{"formula": "AgB3O5", "sg": "Pna21", "xc": "r2SCAN", "remark": "signs depend on the cell's orientation", "ionic contribution to the Pockels coefficient r51 [pm/V]": 0.38, "ionic contribution to the Pockels coefficient r13 [pm/V]": 0.21, "ionic contribution to the Pockels coefficient r33 [pm/V]": 0.12, "ionic contribution to the Pockels coefficient r42 [pm/V]": -0.18, "ionic contribution to the Pockels coefficient r23 [pm/V]": 0.67}
{"formula": "RhBi2", "sg": "P21/c", "case": "electrons", "xc": "r2SCAN+SOC", "remark": "The undoped crystal's own electrons and holes change the coefficient by 10 μV/K or more up to 10²⁰ per cm³ at 300 K, up to 10²⁰ at 600 K and up to 10²¹ at 900 K, and the second set's often at heavier doping and lower temperature too. Those values, of which some even have their sign reversed, hang on the overlap, and on giving electrons and holes the same relaxation time. HSE06 gives these bands no gap", "largest ratio of power factor to scattering time at 300 K [×10¹⁰ W/(m K² s)]": 14, "largest ratio of power factor to scattering time at 600 K [×10¹⁰ W/(m K² s)]": 36, "largest ratio of power factor to scattering time at 900 K [×10¹⁰ W/(m K² s)]": 41}
{"formula": "Ba4Nb2O9", "sg": "No. 176", "xc": "r2SCAN", "conduction-band Fröhlich electron–phonon coupling constant": 3.86, "polaronic binding energy of a conduction electron [meV]": 209, "effective mass of the electron polaron [m_0]": 3.0, "⟨ħω_LO⟩ [meV]": 51}
{"formula": "Se2S", "sg": "P1", "xc": "r2SCAN+SOC", "remark": "The undoped crystal's own electrons and holes change the coefficient by 10 μV/K or more up to 10¹⁸ per cm³ at 900 K, and the second set's often at heavier doping and lower temperature too. Those values hang on the gap, and on giving electrons and holes the same relaxation time. r2SCAN usually makes a gap too narrow. HSE06 gives these bands a gap of 1.95 eV", "Seebeck coefficient S of the undoped material at 900 K [μV K⁻¹]": -555}
{"formula": "LaY3Al4O12", "sg": "No. 155", "xc": "r2SCAN", "remark": "has imaginary modes", "wavenumber of the most imaginary phonon mode [cm⁻¹]": -38, "largest phonon frequency in the Brillouin zone [cm⁻¹]": 775, "maximum ωLO(Γ) [cm⁻¹]": 775}
{"formula": "VIr3", "sg": "Pm-3m", "xc": "PBEsol+SOC", "ħω_p [eV]": 5.2, "⟨v_F²⟩^(1/2) [×10⁶ m/s]": 0.53, "spin-summed density of states at the Fermi energy [per eV per atom]": 0.50, "λ": 0.28, "transport electron-phonon coupling constant": 0.31, "median phonon energy weighted by α_tr²F(ω)/ω [meV]": 20}
{"formula": "Ni8GeSi7", "sg": "No. 2", "xc": "r2SCAN", "vibrational Helmholtz energy A_vib at 50 K [meV per atom]": 47, "vibrational Helmholtz energy A_vib at 100 K [meV per atom]": 45, "vibrational Helmholtz energy A_vib at 200 K [meV per atom]": 35, "vibrational Helmholtz energy A_vib at 298 K [meV per atom]": 15, "vibrational Helmholtz energy A_vib at 600 K [meV per atom]": -87, "vibrational Helmholtz energy A_vib at 1000 K [meV per atom]": -280}
{"formula": "Bi2GeSe4", "sg": "No. 166", "xc": "r2SCAN+rVV10", "remark": "without LO-TO splitting", "top zone-centre optical mode [cm⁻¹]": 188}
{"formula": "Ca2GaGeN", "sg": "P21/m", "case": "at 600 K", "xc": "r2SCAN", "phonon frequency at which cumulative κ_lat reaches 50% of the total [cm⁻¹]": 49, "phonon frequency at which cumulative κ_lat reaches 90% of the total [cm⁻¹]": 120}
{"formula": "NaAl(CO3)(OH)2", "sg": "No. 74", "case": "CB electrons", "xc": "r2SCAN+SOC", "thermoelectric power at 600 K and a carrier density of 1e+18 cm⁻³ [μV K⁻¹]": -524, "thermoelectric power at 600 K and a carrier density of 1e+19 cm⁻³ [μV K⁻¹]": -329, "thermoelectric power at 600 K and a carrier density of 1e+20 cm⁻³ [μV K⁻¹]": -160, "thermoelectric power at 600 K and a carrier density of 1e+21 cm⁻³ [μV K⁻¹]": -68}
{"formula": "MgTa2O6", "sg": "No. 31", "xc": "r2SCAN", "strongest IR peak position [cm⁻¹]": 100, "absolute infrared intensity of the most intense band [km/mol]": 2253, "sum of infrared (IR) band intensities [km/mol]": 15572, "maximum polar-mode LO frequency ωLO [cm⁻¹]": 939}
{"formula": "YSiTe3", "sg": "No. 162", "xc": "r2SCAN+rVV10", "remark": "without LO-TO splitting", "top zone-centre optical mode [cm⁻¹]": 507}
{"formula": "V-phase Sc2AlSi2", "case": "Al 2p3/2 core level", "xc": "HSE06", "EB referred to the Fermi level [eV]": 73.22}
{"formula": "Hf(AsO4)F", "sg": "No. 12", "xc": "r2SCAN", "one-dimensional r.m.s. amplitude of vibration of hafnium atoms at 0 K [Å]": 0.028, "one-dimensional r.m.s. amplitude of vibration of arsenic atoms at 0 K [Å]": 0.032, "one-dimensional r.m.s. amplitude of vibration of oxygen atoms at 0 K [Å]": 0.059, "one-dimensional r.m.s. amplitude of vibration of fluorine atoms at 0 K [Å]": 0.061}
{"formula": "MgCrV(PO4)2F2", "sg": "P-1", "case": "at 300 K", "xc": "r2SCAN+U", "cubic anharmonic force as a percentage of the harmonic force at classical thermal displacements": 13, "four-phonon percentage of the total scattering rate of heat-carrying phonons": 18, "tunnelling contribution as a percentage of thermal conductivity": 6}
{"formula": "Ba2Si3O8", "sg": "No. 4", "xc": "r2SCAN", "average second-order on-site IFC of Ba atoms [N/m]": 91, "average second-order on-site IFC of Si atoms [N/m]": 762, "average second-order on-site IFC of O atoms [N/m]": 326}